DFT results

Ni5S5O3 (#8) | r2SCAN meta-GGA | formation energy: -0.5 eV per atom
CrMoCN (#156), ε_biax = +1% in the (0001) plane | DFT (PBEsol) | calculated band gap: 0.0 eV
Ca3Sc3Si2TaO14 (#150) | TPSS (remark: doubtful: it includes the strain energy of another functional's geometry) | formation energy: -3.2 eV per atom
WV3S4Se2Te2 (#156), at the lattice parameters of WMo3S4Se2Te2 | rev-vdW-DF2 | magnetic moment per atom: 0.2 μB per atom
MnCoNi14 (#38), -3.6% [010] uniaxial strain | r2SCAN meta-GGA | longest Co–X distance (X = first-shell neighbor): 2.494 Å | ⟨ε⊥⟩: 0.964 %
TiMnIrGe (F-43m) | vdW-DF3-opt1 | bulk elastic modulus: 238 GPa
MnFeNi6 (#123), shear strain of +1.2% between the [110] and [001] directions | MEAM (force field) | total energy per atom referenced to zero strain: 0.510 meV per atom | τ_shear: 1.209 GPa
ZnCd3TeSe3 (#160) | DFT (PBEsol) | volume per atom: 28 Å3/atom